First-principles data

Task: estimate the ωB97M-V without VV10//ωB97X-D3(BJ) result for gaseous GaMe3(NCMe) (name: (acetonitrile)trimethylgallium).
Answer: total dipole moment 7.04 D

Q: What does transition-state theory on r2SCAN+rVV10 give for the reaction Ru(dmbd)(CO)3 → Ru(dmbd)(CO)2* + CO* (Ru(dmbd)(CO)3 = tricarbonyl(2,3-dimethylbutadiene)ruthenium) at a full inhibitor layer of (dimethylamino)trimethylsilane (bound by SiMe3(NMe2) → SiC5H14N* + ½ H2; 1.9 per nm²) on clean (0001) facet of Ru (1.57 nm² cell, gas at 10 Pa) (remark: not checked against measurements; from a constrained structure, not a true saddle; the inhibitors move aside, over an unknown barrier; the rate leaves out the wait in a deeper state, so may be far too fast; the top may be a constrained point on the way into the layer; with estimated vibrations)?
A: The log10(r_net / s⁻¹) per site at 150 °C, competing reactions neglected is -12.0, the log10(r_net / s⁻¹) per site at 250 °C, competing reactions neglected is -10.2 and the log10(r_net / s⁻¹) per site at 350 °C, competing reactions neglected is -8.9.

Q: What does rev-vdW-DF2 give for an ordered monolayer of the phosphonic acid C8H19O3P (R-PO(OH)2 → RPO3H* + ½ H2, R = octyl) on bare Cu(100) (5.26 molecules per nm², 2 per cell) (remark: this kind of calculation missed its lab check; such tilts were far too large; a proton has passed between the heads, so the equation gives their average form)?
A: The mean θ_tilt (tail axis to surface normal) is 21 degrees.

Q: What does HSE06-D3(BJ)//r2SCAN+rVV10 give for the etch reaction NiCl2(s) + CH3COOH(g) → NiCl(CH3COO)(g) + HCl(g) of NiCl2 in its bulk form (R-3m) (remark: only r2SCAN+rVV10 has a lab check's verdict)?
A: The ΔE_overall per atom removed is 2.73 eV.

Task: estimate the DD-PBE0 on HSE06 geometries result for the C-Al pair (C_Si–Al_Si) in α-quartz SiO2 (P3_221) (charge 0, spin 1/2, about C1 symmetry).
Answer: total net spin on aluminum atoms 0.00 electrons, total net spin on carbon atoms 0.00 electrons, total net spin on oxygen atoms 1.00 electrons and total net spin on silicon atoms 0.00 electrons

Task: estimate the RPBE on rescaled rev-vdW-DF2 geometries result for subsurface O_i in Ir(111) (the most weakly bound atom of an adsorbed layer of 10.3 O atoms/nm² (6 per cell), with the others left on the surface, most stable site 2.15 to 4.3 Å deep) (remark: the same calculation in rev-vdW-DF2 missed its lab check on pure metals).
Answer: energy relative to adsorbed O 3.06 eV

Task: estimate the r2SCAN+rVV10 result for the ligand transfer F* + Si(CH3)4 → CH3* + SiF(CH3)3, which hands CH3 to a top Al atom (originally bonded to 3 O and 3 F) on fluorinated α-Al2O3(0001), with 15.3 F per nm² (1.37 nm² cell) (remark: this method missed its lab check on barriers; a surface atom is also pulled from its site).
Answer: E(TS) − E(adsorbed state) 3.42 eV, energy of the transition state relative to the isolated reactants 3.15 eV, activation energy of the reverse reaction, measured from the adsorbed products 1.31 eV and effective barrier including desorption, defined as the largest rise from any state to a later state 3.42 eV

Task: estimate the r2SCAN+rVV10 result for the band of the rock of CH2 bonded to C and N (mixed with the rock of CH3 bonded to C; 3 modes per cell) at the reacting site after the step Si-H* + Hf(NEtMe)4 → Si-Hf(NEtMe)3* + HNEtMe on H-passivated Si(100)-2×1 surface made up of H–Si–Si–H dimers (1.2 nm² cell) (remark: the product may have lower forms).
Answer: relative contribution of the named vibration to the band 46 %

Q: What does RPBE//r2SCAN+rVV10 give for the reaction 1/2 O2(g) → O(surface) on NiAl (110) surface, bare before adsorption, with 1.1 × 10¹⁴ O atoms/cm² adsorbed (0.92 nm² cell) (remark: r2SCAN+rVV10 missed its lab check)?
A: The mean ΔE_rxn from zero up to this coverage is -2.67 eV.

Task: estimate the LDA on r2SCAN+rVV10 geometries result for a free-standing (100) film of 8 cation layers cut from tetragonal (P42/nmc) Hf0.5Zr0.5O2 (indexed on a 3.6 × 3.6 × 5.2 Å cell, Hf and Zr in alternate planes, with 5 H2O taken up on each face per 37 Å² cell) (remark: the same calculation in r2SCAN+rVV10 missed its lab check).
Answer: surface energy σ (mean of both faces, relative to the crystal and free H2O at 0 K) -1.4 J m-2

Q: What does r²SCAN give for AlN (wurtzite), Mg content 8.33% and Zr content 8.33% of cation sites ((0001) film at +3% biaxial strain, one quasi-random Al40Mg4Zr4N48 cell) (remark: not checked against measurements)?
A: The √(C33^D/ρ) is 9.17 km s⁻¹.

Q: What does r²SCAN give for an O atom (bonded to 1 Ga and 3 Zn at 1.85 to 2.12 Å) in non-crystalline InGaZnO4 formed by cooling at 3 kelvin per picosecond (defect-free, quenched sample 5) (remark: such values missed their lab check; a learned potential made the glass)?
A: The ¹⁷O C_Q is -3.46 MHz and the η (EFG) is 0.32.